Ga2PSb (R3m), (11-20) surface, 8.3 Å film
functional: PBE+D4
E_vac − E_VBM: 4.85 eV

C (Fd-3m), (111) surface, 6.2 Å film, hydrogen-capped
functional: RPBE+D3
E_vac − E_VBM: 3.73 eV

Cd2HgSeTe2 (P3m1), (11-20) surface, 9.0 Å film
functional: GGA-PBEsol
E_vac − E_VBM: 5.28 eV

SrHfO3 (strontium hafnate) (Pnma), (100)-oriented surface, 8.6 Å thick
functional: GGA-PBEsol
E_vac − E_VBM: 5.87 eV